Calculated properties

| Compound | Symmetry | System | Functional | Electronic DOS in a window of about ±0.2 eV centered on the Fermi energy [states/eV per atom] | Spin polarisation near the Fermi level [%] | Largest single-site spin moment (m_max) [μ_B] |
|---|---|---|---|---|---|---|
| (110) Fe1 Pd4 surface | I4/m | 8.6 Å film | DFT (PBEsol) | 0.924 | -48.58 | 3.279 |